| Formula | Symmetry | System | Method | Result |
|---|---|---|---|---|
| TaWSe4 | - | sheet, on the lattice of TaWS4 | DFT (PBE) | mean distance to the nearest neighbour 2.550 Å; height between the outermost atoms 3.532 Å; mean distance from the Se site to its 3 nearest neighbours 2.562 Å |
| rhombohedral Sc$_{2}$In$_{2}$AlN$_{5}$ | R3m, rhombohedral | +2.4% biaxial strain parallel to (0001), zero out-of-plane strain | DFT (PBEsol) | mean distance to the nearest neighbour 2.248 Å; shortest distance from In to its first shell of neighbours 2.314 Å; longest distance from In to its first shell of neighbours 2.358 Å |